Compound, Symmetry, Case, Theory, Remark, Result
Cu3VSe4, P-43m, "Ni substituting for Cu, 1 in 12", r²SCAN, -, cell parameter a 5.575 angstrom; mean dopant-site bond length (CN = 4) 2.342 angstrom; volume change per atom -0.508 %
trigonal MnTe₂, P3̄m1, "vanadium at the Mn position, substituted fraction x = 1/9", r2SCAN+rVV10, -, average DOS within approximately ±0.4 eV of the Fermi level 0.423 states/eV per atom; degree of spin polarisation around E_F 59.95 %; net spin magnetization integrated over the cell 26.63 μB; largest local spin magnetic moment μ_spin 3.695 μB
tetragonal Sc₅SiS₄, I4/m, "Ni at the Si position, substituted fraction x = 1/4", HSE06, -, average DOS within approximately ±0.4 eV of the Fermi level 0.317 states/eV per atom
ScAgSn, P63mc, "Sb substituting for Sn, 1 in 12", GGA-PBEsol, -, substitutional energy 0.01 eV
cubic NaRaIrH₆ (110), F4̄3m, 8.4 Å slab, HISS+SOC, "doubtful: the cells may differ in a second way, such as a distortion that only some of them made, so their differences needn't come from the stated change", electron affinity χ 1.42 eV
monoclinic La₅Ga₂ (001), C2/c, 8.7 Å slab, HSE06, doubtful: it includes the strain energy of another functional's geometry, E_surf 0.78 J/m²
cubic Ba₂SnBiO₆, Fm3̄m, "neutral missing Sn atom, 40-atom cell, chemical potentials of the pure elements", PET-MAD-S 1.6 (machine-learned potential), -, formation enthalpy 4.80 eV
tetragonal Rb₃Mn₂Br₇, I4/mmm, -, HSE06, not the ground state, calculated bandgap 3.10 eV
tetragonal Ca₂RhIr₃Sn₄, P4̄m2, "neutral missing Sn atom (site 1 of 3), 30-atom cell, chemical potentials of the pure elements", GGA-PBEsol, -, formation enthalpy 2.64 eV
tetragonal YPt₃As, I4mm, "Ni at the Pt position (8-fold site), substituted fraction x = 1/15", r²SCAN, -, substitutional energy 0.32 eV
monoclinic NbWS₄, Cm, "vanadium at the Nb position (site 1 of 2), substituted fraction x = 1/6", MACE-MPA-0 (machine-learned potential), doubtful: it includes the strain energy of another functional's geometry, substitutional energy 0.26 eV
tetragonal InAl₄P₅, I4̄m2, "Sn at the In position, substituted fraction x = 1/5", GGA-PBEsol, -, substitutional energy 1.13 eV